Simulation summary

Calculations on rutile TiO2 with 2 Al for Ti and 1 O vacancy in 8 formula units (lowest arrangement found, stress-free, space group Cm) with r2SCAN+rVV10 (remark: not checked against measurements; a lower form of the rutile cell exists) yield an average bond length d$_{av}$ of Al of 1.873 Å, a shortest Al–ligand distance of 1.781 Å, an effective coordination number (ECN) of aluminum of 5.4, a greatest distance of any Al atom from its ideal site of 0.29 Å, an average bond length d$_{av}$ of Ti of 1.927 Å and a shortest Ti–ligand distance of 1.750 Å. With r2SCAN+rVV10, we obtain for the 180° domain wall parallel to (21$\bar{3}$0) in AlP (wurtzite, P6_3mc) (an IDB* with a kink every 2½ cells, whose step moves those kinks, at -3% biaxial strain across the polar axis) an Al mean bond length (domain interior) of 2.334 Å, an avg. Al bond length, DW region of 2.324 Å and an average Al bond length at the saddle point of domain-wall motion of 2.319 Å. With r2SCAN+rVV10, we obtain for the 180° domain wall parallel to (10$\bar{1}$0) in Al$_{0.917}$B$_{0.083}$N (wurtzite, P6_3mc) (the zigzag inversion boundary IDB*, one random arrangement of 216 sites) an Al mean bond length (domain interior) of 1.884 Å, a B mean bond length (domain interior) of 1.661 Å, an avg. Al bond length, DW region of 1.877 Å and an avg. B bond length, DW region of 1.650 Å. Calculations on rutile TiO$_{2}$ with 2 Ti replaced by Al and 1 oxygen vacancy in a supercell of 8 formula units (lowest arrangement found, (101) film clamped to the lattice of MoO2, space group P1) with r2SCAN+rVV10 (remark: not checked against measurements) yield an average bond length d$_{av}$ of Al of 1.897 Å, a shortest Al–ligand distance of 1.775 Å, an effective coordination number (ECN) of aluminum of 5.2, a greatest distance of any Al atom from its ideal site of 0.29 Å, an average bond length d$_{av}$ of Ti of 1.928 Å and a shortest Ti–ligand distance of 1.734 Å. Calculations on the 180° domain wall on (10-10) in wurtzite AlN (the zigzag inversion boundary IDB*, at +5% biaxial strain across the polar axis) with r2SCAN+rVV10 yield an Al mean bond length (domain interior) of 1.936 Å, an avg. Al bond length, DW region of 1.935 Å and an average Al bond length at the saddle point of domain-wall motion of 1.948 Å. Calculations on rutile-structured TiO$_{2}$ with 1 aluminum substituted for titanium and 1 interstitially incorporated hydrogen per 8 formula units (lowest arrangement found, (110) film clamped to the lattice of IrO2, space group P1) with r2SCAN+rVV10 (remark: not checked against measurements) yield an average bond length d$_{av}$ of Al of 1.933 Å, a shortest Al–ligand distance of 1.877 Å, an effective coordination number (ECN) of aluminum of 5.9, a greatest distance of any Al atom from its ideal site of 0.04 Å, an average bond length d$_{av}$ of Ti of 1.931 Å and a shortest Ti–ligand distance of 1.806 Å. Calculations on the 180° domain wall parallel to (11$\bar{2}$0) in Al$_{0.583}$Mg$_{0.208}$Zr$_{0.208}$N (wurtzite, P6_3mc) (the armchair inversion boundary, one random arrangement of 240 sites) with r2SCAN+rVV10 yield an Al mean bond length (domain interior) of 1.915 Å, a Mg mean bond length (domain interior) of 2.070 Å, a Zr mean bond length (domain interior) of 2.081 Å, an avg. Al bond length, DW region of 1.912 Å, an avg. Mg bond length, DW region of 2.077 Å and an avg. Zr bond length, DW region of 2.080 Å. With r2SCAN+rVV10, we obtain for the 180° domain wall on (11-20) in wurtzite Al0.500Ga0.500N (the armchair inversion boundary, one random arrangement of 240 sites) an Al mean bond length (domain interior) of 1.891 Å, a Ga mean bond length (domain interior) of 1.943 Å, an avg. Al bond length, DW region of 1.884 Å and an avg. Ga bond length, DW region of 1.937 Å.